Relaxed structures from a DFT study of a Si vacancy near the interface of Al2O3 on 4H-SiC(0001)

They can include metastable forms and reference structures, such as a clean host or a free molecule. Learned potentials proposed many of the starting structures, and made any amorphous part.

A periodic cell (Al100C150H8O162Si149, charge -3, net moment 1 μB), relaxed in HSE06:
569
Lattice="10.6706 11.0892 0 -11.5242 11.0892 0 0.2194 0.2714 24.2736" pbc="T T T"
C -3.355 11.879 0.113
C 7.742 11.875 0.131
C -0.781 3.073 0.229
C -3.793 3.736 0.221
C 4.269 4.434 0.173
C -4.621 6.642 0.226
C 0.428 8.198 0.216
C -2.426 8.905 0.247
C -5.52 9.618 0.171
C 5.578 9.617 0.19
C -1.203 14.164 0.217
C -4.219 14.827 0.213
C 3.845 15.516 0.183
C -5.047 17.735 0.235
C 0.003 19.287 0.218
C 0.049 0.081 0.296
C -7.677 7.501 0.263
C 3.421 7.507 0.283
C -8.517 10.468 0.273
C 2.579 10.47 0.279
C -0.376 11.171 0.283
C -6.359 12.598 0.304
C 4.739 12.596 0.325
C -2.852 19.99 0.258
C 2.205 2.327 0.368
C 1.281 5.227 0.373
C -1.647 5.971 0.434
C 1.778 13.417 0.378
C 0.855 16.318 0.373
C -2.074 17.057 0.436
Si -2.499 2.512 0.804
Si -6.368 6.183 0.778
Si 4.729 6.179 0.783
Si -4.216 8.394 0.795
Si 6.888 8.388 0.805
Si -5.051 11.349 0.824
Si 6.05 11.344 0.817
Si -2.923 13.598 0.801
Si 0.455 1.83 0.897
Si -3.376 5.442 0.916
Si 1.695 7.005 0.881
Si -7.18 9.194 0.906
Si 3.912 9.199 0.914
Si -10.225 9.892 0.901
Si 0.863 9.892 0.894
Si -2.105 10.678 0.854
Si 8.996 10.669 0.867
Si 0.021 12.921 0.891
Si -5.93 14.347 0.853
Si 5.171 14.35 0.856
Si -3.802 16.521 0.922
Si 1.273 18.095 0.882
Si 2.628 4.043 1.01
Si -1.197 7.695 1
Si -8.037 12.153 0.988
Si 3.054 12.152 0.994
Si 2.198 15.136 1.012
Si -1.617 18.776 1.003
Si -0.4 4.733 1.065
Si -0.827 15.818 1.067
C -2.505 2.514 2.73
C -6.368 6.215 2.708
C 4.729 6.218 2.711
C -4.201 8.429 2.697
C 6.901 8.429 2.719
C -2.077 10.665 2.736
C -5.066 11.384 2.715
C 6.037 11.376 2.731
C -2.92 13.598 2.701
C -5.939 14.353 2.729
C 0.484 1.796 2.784
C 2.608 4.021 2.85
C -3.373 5.465 2.795
C 1.741 6.963 2.78
C -1.227 7.703 2.85
C -7.208 9.188 2.757
C 3.883 9.199 2.782
C -10.183 9.919 2.784
C 0.907 9.919 2.78
C 9.018 10.658 2.76
C -8.058 12.148 2.812
C 3.04 12.14 2.833
C 0.061 12.886 2.78
C 5.169 14.35 2.756
C -3.8 16.545 2.8
C 1.319 18.051 2.779
C -0.388 4.736 2.891
C 2.184 15.107 2.853
C -0.814 15.822 2.89
C -1.648 18.787 2.851
Si -1.23 1.296 3.401
Si -2.109 4.23 3.439
Si -5.088 4.992 3.395
Si 3.041 5.75 3.422
Si -2.954 7.208 3.417
Si 5.179 7.936 3.365
Si -5.92 7.952 3.361
Si -8.897 8.691 3.433
Si 2.178 8.686 3.417
Si -0.816 9.444 3.427
Si -3.8 10.17 3.366
Si 7.314 10.151 3.384
Si 4.338 10.903 3.419
Si -9.753 11.643 3.439
Si 1.319 11.642 3.424
Si -1.672 12.386 3.394
Si -4.634 13.12 3.409
Si 6.459 13.11 3.371
Si -7.608 13.861 3.438
Si 3.478 13.873 3.441
Si -5.514 16.057 3.408
Si 2.614 16.845 3.423
Si -3.369 18.275 3.418
Si -1.221 20.522 3.428
Si 0.907 3.503 3.468
Si 0.049 6.476 3.469
Si -6.761 10.9 3.469
Si 0.474 14.593 3.468
Si -2.542 15.295 3.456
Si -0.368 17.557 3.471
C -3.645 10.015 5.197
C -6.933 10.844 5.232
C -4.589 13.296 5.181
C 0.904 3.509 5.339
C -2.097 4.237 5.322
C 3.035 5.741 5.311
C 0.048 6.472 5.34
C -2.95 7.195 5.306
C -5.933 7.937 5.267
C 5.17 7.956 5.272
C 2.188 8.684 5.307
C -0.792 9.441 5.311
C 7.306 10.157 5.281
C 4.322 10.906 5.303
C 1.332 11.642 5.309
C -9.793 11.656 5.317
C -1.653 12.394 5.29
C 9.427 12.388 5.297
C 6.448 13.114 5.277
C -7.626 13.862 5.312
C 3.472 13.862 5.321
C 0.487 14.594 5.34
C -2.487 15.345 5.333
C -5.527 16.107 5.297
C 5.586 16.078 5.291
C 2.613 16.821 5.313
C -0.37 17.555 5.342
C -3.369 18.294 5.304
C 1.745 19.74 5.317
C -1.228 20.523 5.311
Si 0.473 1.778 5.936
Si 2.631 3.994 5.931
Si -0.38 4.739 5.944
Si -3.375 5.482 5.926
Si -6.352 6.237 5.925
Si 4.747 6.231 5.923
Si 1.759 6.959 5.944
Si -1.246 7.716 5.928
Si -4.25 8.448 5.932
Si 6.876 8.433 5.916
Si -7.195 9.225 5.909
Si 3.896 9.177 5.921
Si -10.174 9.917 5.926
Si 0.906 9.916 5.933
Si -2.102 10.685 5.929
Si 9.012 10.659 5.917
Si 6.03 11.388 5.912
Si -8.011 12.097 5.906
Si 3.037 12.135 5.925
Si 0.039 12.87 5.935
Si -2.996 13.599 5.906
Si 8.146 13.605 5.926
Si -5.877 14.313 5.892
Si 5.181 14.357 5.919
Si 2.189 15.099 5.939
Si -0.806 15.833 5.948
Si -3.802 16.554 5.918
Si 1.33 18.049 5.949
Si -1.658 18.792 5.927
C 0.478 1.78 7.822
C 2.618 4.002 7.82
C -0.381 4.738 7.827
C -3.363 5.485 7.809
C 4.746 6.227 7.815
C 1.758 6.952 7.828
C -1.236 7.711 7.808
C -4.232 8.433 7.818
C 6.871 8.437 7.806
C -7.208 9.171 7.824
C 3.89 9.177 7.818
C 0.912 9.907 7.818
C -2.09 10.663 7.812
C 9.007 10.66 7.803
C 6.02 11.385 7.799
C -8.057 12.132 7.806
C 3.039 12.135 7.809
C 0.055 12.865 7.821
C -2.952 13.604 7.813
C 8.144 13.607 7.816
C -5.908 14.352 7.799
C 5.186 14.358 7.808
C 2.191 15.091 7.826
C -0.801 15.825 7.832
C -3.788 16.574 7.806
C 4.322 17.313 7.819
C 1.334 18.034 7.836
C -1.657 18.795 7.807
C 0.486 20.994 7.817
C -5.073 11.366 7.953
Si -0.811 3.002 8.431
Si -1.659 5.992 8.439
Si 3.466 7.448 8.449
Si 0.47 8.181 8.445
Si -2.535 8.944 8.434
Si 8.58 8.93 8.431
Si -8.468 10.419 8.441
Si 2.609 10.415 8.448
Si -0.386 11.133 8.43
Si -3.436 11.868 8.423
Si 7.716 11.878 8.434
Si -6.306 12.587 8.393
Si 4.75 12.63 8.42
Si -9.315 13.355 8.433
Si 1.761 13.366 8.442
Si -1.257 14.087 8.425
Si -4.214 14.849 8.439
Si -7.181 15.569 8.422
Si 3.901 15.591 8.435
Si -2.086 17.071 8.438
Si -5.063 17.792 8.446
Si 3.042 18.556 8.45
Si 0.054 19.27 8.445
Si -0.793 22.222 8.425
Si 1.336 5.221 8.451
Si -4.638 6.72 8.457
Si -5.496 9.71 8.451
Si 5.598 9.66 8.454
Si 6.888 14.869 8.451
Si 0.902 16.315 8.461
C -0.83 2.99 10.313
C -1.639 6.005 10.315
C 3.454 7.449 10.348
C 0.483 8.168 10.344
C -2.53 8.942 10.322
C 8.572 8.94 10.312
C -0.366 11.118 10.317
C 7.69 11.872 10.332
C 4.752 12.642 10.294
C -6.365 12.663 10.306
C -1.248 14.081 10.312
C -7.194 15.584 10.326
C 3.904 15.576 10.333
C -2.066 17.093 10.315
C -5.058 17.796 10.336
C 0.059 19.256 10.347
C -0.798 22.209 10.311
C 1.33 5.209 10.36
C -4.629 6.696 10.35
C -5.52 9.63 10.406
C 5.586 9.655 10.363
C -8.485 10.43 10.364
C 2.612 10.429 10.357
C -3.381 11.882 10.364
C -9.331 13.375 10.354
C 1.773 13.371 10.357
C -4.197 14.889 10.371
C 6.898 14.887 10.368
C 0.902 16.295 10.371
C 3.027 18.53 10.356
Si 0.475 1.765 10.888
Si 2.632 4.005 10.931
Si -0.405 4.729 10.933
Si 4.763 6.219 10.93
Si 3.876 9.167 10.948
Si 0.905 9.888 10.943
Si -2.103 10.665 10.904
Si 9.001 10.657 10.894
Si -5.124 11.391 10.942
Si 0.044 12.854 10.89
Si -2.963 13.591 10.891
Si 8.129 13.593 10.888
Si -5.901 14.353 10.906
Si 5.199 14.359 10.909
Si 2.201 15.094 10.939
Si -0.837 15.812 10.936
Si 4.335 17.311 10.939
Si -1.664 18.813 10.95
Si 0.486 20.979 10.942
Si -3.306 5.541 11.031
Si 1.752 6.923 10.956
Si -1.245 7.731 10.951
Si -4.232 8.423 11.008
Si 6.876 8.419 10.989
Si -7.219 9.165 10.96
Si 5.976 11.383 10.972
Si -8.028 12.169 10.952
Si 3.063 12.16 10.952
Si -3.739 16.628 11.025
Si 1.329 18.01 10.961
H 0.483 1.714 12.365
H 4.728 6.199 12.423
H 0.073 12.805 12.367
H 4.299 17.271 12.433
O -0.506 4.658 12.518
O -1.998 10.718 12.549
O 9.075 10.741 12.532
O -0.952 15.745 12.521
O 2.791 4.028 12.62
O 1.837 6.878 12.624
O -1.339 7.894 12.613
O -4.169 8.256 12.608
O 6.915 8.292 12.59
O -7.383 9.257 12.627
O 3.748 9.259 12.605
O 0.892 9.69 12.594
O 5.747 11.434 12.605
O -5.35 11.462 12.604
O -7.901 12.263 12.646
O 3.213 12.256 12.635
O 8.007 13.533 12.555
O -3.068 13.559 12.571
O -5.896 14.304 12.593
O 5.197 14.286 12.586
O 2.364 15.111 12.626
O 1.411 17.965 12.632
O -1.777 18.994 12.607
O 0.448 20.787 12.595
O -3.066 5.679 12.669
O -3.527 16.807 12.659
Al 4.241 10.834 13.462
Al -6.855 10.853 13.456
Al -7.474 14.013 13.527
Al 3.615 14.014 13.539
Al -3.405 18.514 13.537
Al -1.747 4.117 13.636
Al -2.96 7.417 13.553
Al -2.169 15.159 13.642
Al 1.612 19.602 13.645
Al 2.018 8.492 13.653
Al -0.936 9.446 13.669
Al -1.956 12.13 13.74
Al 9.131 12.143 13.733
Al -4.617 13.438 13.723
Al 6.483 13.458 13.744
Al -1.363 20.536 13.666
Al 2.554 5.418 13.915
Al 2.129 16.522 13.914
O -0.785 2.626 14.135
O -1.187 13.694 14.142
O -0.629 11.117 14.427
O 10.451 11.122 14.418
O -3.358 3.774 14.59
O -2.38 8.893 14.62
O 2.725 10.138 14.597
O -8.381 10.15 14.61
O -3.561 12.113 14.597
O 7.526 12.122 14.597
O -6.385 13.057 14.635
O 4.717 13.061 14.636
O -3.783 14.851 14.591
O -2.82 19.994 14.609
O 3.933 4.399 14.724
O 2.876 7.082 14.719
O 3.512 15.492 14.725
O 2.456 18.179 14.723
O 0.488 8.797 14.77
O 0.06 19.899 14.77
Al -10.032 11.017 14.869
Al 1.08 11.019 14.871
O -9.536 12.732 14.915
O 1.591 12.734 14.906
O 1.267 4.539 14.954
O -1.327 5.222 15.047
O 0.852 15.629 14.954
O -1.747 16.286 15.046
Al 0.691 2.788 15.054
O -5.961 10.492 15.146
O 5.14 10.488 15.141
Al 0.286 13.877 15.057
O -3.458 6.817 15.242
O -3.876 17.908 15.234
Al -3.126 5.138 15.716
Al -3.543 16.224 15.703
Al -4.416 11.192 15.775
Al 6.681 11.193 15.777
Al 0.146 5.481 15.97
Al -0.278 16.567 15.966
Al -7.289 9.627 16.062
Al 3.814 9.621 16.061
Al -2.944 8.385 16.217
Al -6.789 12.459 16.232
Al 4.307 12.463 16.233
Al -3.369 19.473 16.21
Al -7.089 15.472 16.409
Al 4.007 15.478 16.413
Al 2.833 7.161 16.474
Al 2.406 18.256 16.476
O -0.159 2.397 16.643
O 0.965 6.894 16.604
Al 0.37 8.623 16.593
O -10.532 10.661 16.631
O 0.578 10.661 16.629
O -0.562 13.486 16.645
O 0.536 17.985 16.597
Al -0.058 19.714 16.59
O -6.577 8.014 16.828
O 4.525 8.011 16.822
O 2.307 8.88 16.848
O -5.311 15.463 16.767
O 5.788 15.464 16.768
O -8.795 8.883 16.854
O -3.734 10.017 16.888
O 7.364 10.019 16.89
O -5.13 12.475 16.892
O 5.966 12.476 16.893
O -7.636 11.125 17.036
O 3.466 11.122 17.028
O -7.486 13.855 17.129
O 3.614 13.858 17.133
O -1.392 8.461 17.157
O -1.821 19.549 17.154
O -2.211 5.073 17.317
O 3.244 5.534 17.261
O -2.635 16.163 17.312
O 2.817 16.625 17.263
Al 0.223 0.942 17.552
O 0.345 4.709 17.633
Al -0.193 12.03 17.556
O -0.078 15.801 17.633
O -3.815 7.452 17.713
Al -4.683 14.039 17.694
Al 6.409 14.039 17.701
O -4.237 18.543 17.708
Al -1.066 3.576 17.758
Al -1.486 14.664 17.752
Al -9.188 10.44 17.86
Al 1.917 10.434 17.86
O -2.998 13.727 18.086
O 8.091 13.729 18.097
Al -5.478 7.786 18.209
Al 5.625 7.785 18.201
Al 1.877 5.164 18.415
Al -2.467 6.482 18.361
O -9.696 12.185 18.378
O 1.413 12.178 18.379
Al 1.452 16.255 18.418
Al -2.89 17.57 18.356
O -1.445 11.239 18.535
O 9.641 11.242 18.535
O 0.583 9.059 18.631
Al -8.256 13.19 18.57
Al 2.844 13.193 18.575
O 0.151 20.148 18.633
Al -3.97 10.314 18.677
Al 7.132 10.314 18.679
O -5.553 9.488 18.887
O 5.548 9.485 18.886
Al -1.196 9.066 18.984
Al -1.625 20.149 18.986
O -0.48 2.636 19.249
O 2.367 3.548 19.199
O -0.901 13.723 19.243
O 1.943 14.638 19.2
O 2.702 9.988 19.349
O -1.283 7.234 19.421
O -8.409 10.002 19.355
Al -2.38 12.555 19.397
Al 8.715 12.558 19.404
O -5.37 14.554 19.363
O 5.724 14.554 19.37
O -1.711 18.323 19.421
O -5.743 6.467 19.525
O 5.356 6.466 19.517
O -4.148 11.901 19.535
O 6.943 11.9 19.545
O -6.929 12.277 19.482
O 4.17 12.275 19.484
O -2.906 9.301 19.606
O 8.191 9.302 19.614
O 1.693 6.429 19.683
Al -6.794 10.466 19.679
Al 4.311 10.465 19.68
O 1.267 17.519 19.686
O -2.974 5.515 19.764
Al 1.78 8.417 19.847
O -3.4 16.605 19.759
Al 1.352 19.51 19.845
Al -5.055 16.21 19.95
Al -4.631 5.124 19.955
Al 1.003 2.839 20.123
Al 0.576 13.932 20.123
Al 5.475 13.148 20.47
Al -5.626 13.153 20.466
O -7.716 8.132 20.6
O 3.375 8.122 20.62
Al -1.672 6.291 20.929
O -0.891 9.708 20.942
Al -2.101 17.378 20.929
O 1.085 12.461 21.046
O -1.32 20.796 20.954
Al -6.677 6.899 21.087
Al 4.426 6.889 21.074
O -10.018 12.458 21.051
O 0.676 4.181 21.201
O 9.18 12.248 21.205
O -1.913 12.25 21.2
O 0.253 15.273 21.2
Al 1.503 5.81 21.434
Al -2.577 9.192 21.411
Al 8.519 9.189 21.419
O -6.587 10.319 21.439
O 4.512 10.315 21.441
Al 1.078 16.902 21.438
O 1.366 9.086 21.53
Al -0.38 11.355 21.499
Al 10.717 11.354 21.506
O 0.939 20.163 21.529
O 3.417 5.468 21.602
O -7.119 13.647 21.608
O 3.983 13.641 21.614
O 2.996 16.554 21.605
O -0.076 6.847 21.73
O -2.819 7.403 21.709
O -0.507 17.931 21.734
O -3.249 18.489 21.711
O -4.649 5.149 21.786
O -4.325 13.433 21.78
O 6.773 13.43 21.793
O -5.077 16.239 21.781
O -5.365 7.88 21.857
O 5.729 7.872 21.862
O -1.852 4.698 22.017
O -3.829 10.363 21.955
O 7.264 10.357 21.972
O -2.279 15.787 22.009
Al -8.072 9.327 22.053
Al 3.025 9.327 22.056
Al -8.553 12.533 22.146
Al 2.542 12.531 22.146
Al -3.272 12.036 22.388
Al 7.826 12.031 22.393
Al -3.442 3.96 22.533
Al -0.004 8.521 22.549
Al -5.34 9.602 22.495
Al 5.75 9.589 22.503
Al -3.868 15.046 22.531
Al -4.211 6.789 22.58
Al -7.595 15.155 22.634
Al 3.506 15.153 22.635
Al -4.638 17.871 22.586
Al -0.43 19.604 22.553
Al -0.685 15.314 22.749
Al -0.259 4.22 22.752
O -8.35 10.956 23.037
O 2.763 10.96 23.047
O -7.582 8.016 23.115
O 3.531 8.051 23.142
O -1.732 9.144 23.119
O -0.02 11.434 23.142
O -2.164 20.228 23.13
O 2.589 2.825 23.181
O 1.221 5.273 23.23
O -11.147 11.435 23.154
O 2.176 13.906 23.194
O 0.804 16.36 23.229
H -6.159 12.859 23.485
H 4.932 12.862 23.506
H -1.379 6.29 23.62
H -1.807 17.375 23.621
